r2SCAN gives Ca migration by the vacancy mechanism in Ru2Al3 in I4/mmm (on Ru's site, paired with a vacancy of Ru, rich limits set by the pure elements or spontaneous vacancies, ignoring other compounds) (remark: this method missed its lab check; diffusion in real samples may be far faster) an Ea for diffusion, equilibrium cv, Ru-rich of 4.96 eV and an Ea for diffusion, equilibrium cv, Al-rich of 3.05 eV.